Calculated properties

Task: estimate the PBEsol on r2SCAN geometries result for Cd solute in WC [P-6m2, hexagonal] (Δμ_i ≤ 0 and vacancy E_f ≥ 0 as the only bounds on the rich limits, no limits from other compounds) (remark: the same calculation in r2SCAN missed its lab check).
Answer: activation energy for W-vacancy-mediated diffusion at equilibrium under W-rich conditions, referenced to the most stable site 9.99 eV and activation energy for W-vacancy-mediated diffusion at equilibrium under C-rich conditions, referenced to the most stable site 9.50 eV